Computed values

| Formula | System | Theory | Remark | Result |
|---|---|---|---|---|
| a-In-Ga-O (cation ratio In:Ga = 1:5) | O atom (of a hydroxyl; neighbours Ga at 1.93 Å (which has 4 O), Ga at 2.03 Å (5 O), In at 2.46 Å (6 O); H at 0.997 Å; 1.0 Å from the defect) at interstitial H (charge +1; as a hydroxyl; nearest metals Ga at 2.5 Å, In at 2.6 Å, Ga at 2.6 Å, Ga at 2.7 Å and In at 2.8 Å) | LAK with a full core hole on r2SCAN geometries | such values missed their lab check; a learned potential made the glass | shift of the onset of the O K-edge absorption (relative to the same atom without the defect) 1.83 eV; shift of the centroid of the O K-edge absorption (relative to the same atom without the defect) 0.84 eV |
| a-Ga-Zn-O (cation ratio Ga:Zn = 1:2) | O atom (of a hydroxyl; neighbours Zn at 1.93 Å (which has 4 O), Zn at 2.01 Å (4 O); H at 0.970 Å; 0.97 Å from the defect) at interstitial H (charge +1; as a hydroxyl; nearest metals Zn at 2.5 Å, Zn at 2.7 Å, Zn at 2.8 Å, Ga at 2.8 Å and Ga at 3.1 Å) | r2SCAN with a full core hole | such values missed their lab check; a learned potential made the glass; includes a lasting rearrangement of the glass | shift of the onset of the O K-edge absorption (relative to the same atom without the defect) 1.38 eV; shift of the centroid of the O K-edge absorption (relative to the same atom without the defect) 0.86 eV |
| amorphous mixed oxide of indium, gallium and zinc in the atomic proportions 3:1:2 | O atom (of a hydroxyl; neighbours In at 2.12 Å (which has 5 O), In at 2.14 Å (5 O); H at 0.981 Å; 0.98 Å from the defect) at interstitial H (charge +1; as a hydroxyl; nearest metals In at 2.6 Å, In at 2.7 Å, In at 2.7 Å, Zn at 2.9 Å and Ga at 3.0 Å) | r2SCAN with half a core hole | such values missed their lab check; a learned potential made the glass; the structure isn't a minimum in HSE06 | shift of the onset of the O K-edge absorption (relative to the same atom without the defect) 2.05 eV; shift of the centroid of the O K-edge absorption (relative to the same atom without the defect) 1.74 eV |
| amorphous In-Ga-Zn oxide (In:Ga:Zn = 1:3:6) | hydroxyl's O at interstitial H (charge +1) | r2SCAN with half a core hole | such values missed their lab check; a learned potential made the glass; some sites aren't minima in HSE06; some sites include a lasting rearrangement of the glass | shift of the onset of the O K-edge absorption (relative to the same atom without the defect, mean over the 3 sites where it's bonded to 1 In and 1 Zn) 2.05 eV; shift of the onset of the O K-edge absorption (relative to the same atom without the defect, mean over the 6 sites where it's bonded to 1 In and 2 Zn) 1.79 eV; shift of the onset of the O K-edge absorption (relative to the same atom without the defect, mean over the 8 sites where it's bonded to 3 Zn) 2.09 eV; shift of the centroid of the O K-edge absorption (relative to the same atom without the defect, mean over 31 sites) 1.39 eV; shift of the centroid of the O K-edge absorption (relative to the same atom without the defect, lowest of 31 sites) 0.88 eV; shift of the centroid of the O K-edge absorption (relative to the same atom without the defect, highest of 31 sites) 1.88 eV |